crystal & case & functional & remark & impurity segregation energy with respect to the substitutional position in bulk Mo (negative = attractive) [eV] \\
\hline
Ti at the Σ3 (111)[1$\bar{1}$0] symmetric tilt grain boundary of bcc Mo & substituting for Mo 2.9 Å from the boundary plane, one solute atom per 0.69 nm² & DFT-r2SCAN & this method missed its lab check & 0.21 \\